First-principles data

With HSE06, we obtain for PuPtSrO6 (No. 163) a calculated band gap of 2.0 eV.
With r²SCAN, we obtain for Sn2P (No. 63) a mean Bader basin volume (Sn) of 24.3 Å³ and a mean Bader basin volume (P) of 24.1 Å³.
Calculations on SnRaS3 (No. 62) with r²SCAN+rVV10 yield a nearest neighbours (Sn–S) of 2.45 Å and a nearest neighbours (Ra–S) of 3.24 Å.
Calculations on CoMnYB2 (No. 119) with r²SCAN yield a nearest neighbours (Co–B) of 2.05 Å, a nearest neighbours (Mn–B) of 2.05 Å and a nearest neighbours (Y–B) of 2.86 Å.
Calculations on Ga6Y2Ba (No. 191) with r²SCAN yield a plasma frequency of 3.42 eV, a rms Fermi velocity of 4.75 ×10⁵ m/s, a resistivity times mean free path of 22.0 ×10⁻¹⁶ Ω m², a lowest plasma frequency of 3.05 eV, a highest plasma frequency of 3.59 eV and a resistivity times mean free path along best axis of 21.0 ×10⁻¹⁶ Ω m².
With r²SCAN, we obtain for Cu2PdMg2 (No. 166) a resistivity times mean free path along worst axis of 14.9 ×10⁻¹⁶ Ω m².
With r²SCAN, we obtain for Ru5CoSc6 (No. 71) a volume of 16 Å³/atom.
With HSE06, we obtain for UScBa2O6 (No. 225) a sizes of the largest moments within atomic spheres (U) of 0.87 μB.
Calculations on Ga3InSr (No. 63) with r²SCAN yield an absorption of a small sphere in water (400 to 700 nm) of 14 μm²/μm³ and an absorption of a small sphere in water (700 to 1350 nm) of 4.4 μm²/μm³.
With r²SCAN, we obtain for Zr2NiAl3 (R-3m) a reflectance (450 nm) of 49 %, a reflectance (550 nm) of 48 %, a reflectance (633 nm) of 52 % and a reflectance (650 nm) of 53 %.
With r²SCAN+rVV10, we obtain for Zr6CI12 (No. 148) a bulk modulus of 21 GPa.
Calculations on AuPdZrHf (No. 99) with r²SCAN yield a states at Fermi level with spin-orbit coupling of 0.48 per eV per atom.